First-principles data

Formula	Case	Method	Remark	Result
cyclopentadienyl (Cp) adlayer on Ni/Si-terminated NiSi(111)	slab area 1.16 × 10⁻¹⁴ cm² per cell	optB88-vdW//rev-vdW-DF2	not checked against measurements; the surface itself rearranges	mean formation energy per adsorbate (3.5 per nm², against CH4(g) and H2(g)) 4.90 eV; mean formation energy per adsorbate (4.3 per nm², against CH4(g) and H2(g)) 5.22 eV
atomic Ta adlayer on Si-terminated TaSi<sub>2</sub>(10-12)	slab area 1.53 × 10⁻¹⁴ cm² per cell	rev-vdW-DF2	not checked against measurements; at best metastable in rev-vdW-DF2; lies above a mixture of thinner and denser layers in rev-vdW-DF2; may be far too high, as forms that rebuild the surface were set aside	mean formation energy per adsorbate (7.9 per nm², against Ta(s)) 0.52 eV
I/CoSi<sub>2</sub>(110) adlayer system with atomic I on the mixed Co/Si termination	slab area 1.21 × 10⁻¹⁴ cm² per cell	rev-vdW-DF2	not checked against measurements	mean formation energy per adsorbate (0.8 per nm², against I2(g)) -1.51 eV; mean formation energy per adsorbate (1.6 per nm², against I2(g)) -1.50 eV; mean formation energy per adsorbate (2.5 per nm², against I2(g)) -1.51 eV; mean formation energy per adsorbate (3.3 per nm², against I2(g)) -1.51 eV; mean formation energy per adsorbate (4.1 per nm², against I2(g)) -1.52 eV; mean formation energy per adsorbate (4.9 per nm², against I2(g)) -1.50 eV
an adlayer of Cp on W(110)	1.14 nm² cell	r²SCAN+rVV10//rev-vdW-DF2	not checked against measurements; lies above a mixture of thinner and denser layers in rev-vdW-DF2	mean formation energy per adsorbate (2.6 per nm², against CH4(g) and H2(g)) 4.00 eV
layer of SiH adsorbed on the silicon-terminated (210) face of TiSi (indexed with b < c < a)	slab area 0.97 × 10⁻¹⁴ cm² per cell	optB88-vdW//rev-vdW-DF2	not checked against measurements; at best metastable in rev-vdW-DF2	mean formation energy per adsorbate (16.4 per nm², against SiH4(g) and H2(g)) 0.13 eV
an adlayer of CH3C on Al/Sc-terminated Al3Sc(111)	1.16 nm² cell	rev-vdW-DF2	not checked against measurements; the surface itself rearranges	mean formation energy per adsorbate (5.2 per nm², against CH4(g) and H2(g)) 1.93 eV; mean formation energy per adsorbate (6.0 per nm², against CH4(g) and H2(g)) 1.93 eV; mean formation energy per adsorbate (8.6 per nm², against CH4(g) and H2(g)) 2.16 eV; mean formation energy per adsorbate (9.5 per nm², against CH4(g) and H2(g)) 2.21 eV
N-adsorbed IrSi(011) (Si termination, axis order b < a < c)	slab area 1.57 × 10⁻¹⁴ cm² per cell	r²SCAN+rVV10//rev-vdW-DF2	not checked against measurements	mean formation energy per adsorbate (0.6 per nm², against N2(g)) 0.74 eV
an adlayer of NH2 on Pt(111)	1.29 nm² cell	rev-vdW-DF2	the surface itself rearranges; at best metastable in rev-vdW-DF2	mean formation energy per adsorbate (14.0 per nm², against NH3(g) and H2(g)) 0.69 eV